DFT results

Crystal, Symmetry, System, Functional, Remark, Result
Nb2O5, C2/m, [100] axis strained uniaxially by +1.6%, r²SCAN+rVV10, doubtful: it relaxed to a cell whose proportions differ from the given one's by over 8%, energy relative to the unstrained structure 0.574 meV/atom; uniaxial stress σ (positive in tension) 0.672 GPa
RbLiSnCl6, P312, -1.6% (0001) biaxial strain, PET-OMat-S+D3(BJ) (machine-learned potential), -, energy relative to the unstrained structure 1.461 meV/atom; average in-plane stress (tensile positive) -0.482 GPa
Mg3ZnO4, Pmmm, [010] axis strained uniaxially by -3%, r2SCAN, -, energy relative to the unstrained structure 7.403 meV/atom; uniaxial stress σ (positive in tension) -8.641 GPa
InAlAsSb, Pmm2, "under biaxial strain of -3.6% in the (100) plane, other dimensions fixed", PBEsol, -, energy relative to the unstrained structure 33.56 meV/atom; average in-plane stress (tensile positive) -5.482 GPa
Ca2CdIBr5, Cm, [010] axis strained uniaxially by -1.2%, vdW-DF-C09, -, energy relative to the unstrained structure 0.507 meV/atom; uniaxial stress σ (positive in tension) -0.453 GPa
alpha-SrSiO3, C2/c, +2.4% biaxial strain in the (001) plane, rigid-ion Morse (force field), -, energy relative to the unstrained structure 3.043 meV/atom; average in-plane stress (tensile positive) 1.274 GPa
Sc2InGaO6, P-3m1, "uniaxial strain ∥ [0001]: -3%, transverse dimensions constant", PBEsol, -, energy relative to the unstrained structure 9.786 meV/atom; uniaxial stress σ (positive in tension) -8.502 GPa
β-PbO, -, +0.5% (100) biaxial strain, r²SCAN+rVV10, -, energy relative to the unstrained structure 0.317 meV/atom; average in-plane stress (tensile positive) 0.537 GPa
ZrMnCoGe, F-43m, +3% (001) biaxial strain, r²SCAN+rVV10, -, energy relative to the unstrained structure 27.53 meV/atom; average in-plane stress (tensile positive) 10.53 GPa
Zn3WN4, I-42m, -3% (100) biaxial strain, PBEsol, -, energy relative to the unstrained structure 14.79 meV/atom; average in-plane stress (tensile positive) -6.136 GPa
InAl2P2As, I-4m2, [110] axis strained uniaxially by -2.4%, PET-OMAD-S (machine-learned potential), -, energy relative to the unstrained structure 2.389 meV/atom; uniaxial stress σ (positive in tension) -1.358 GPa
ZnSe, -, [110] axis strained uniaxially by +4.5%, PET-OMat-S+D3(BJ) (machine-learned potential), -, energy relative to the unstrained structure 9.973 meV/atom; uniaxial stress σ (positive in tension) 3.116 GPa